{"compound": "Pt", "system": "(101̄0)-oriented slab, around 10 Å in thickness", "method": "PBEsol", "workfunction [eV]": 5.63}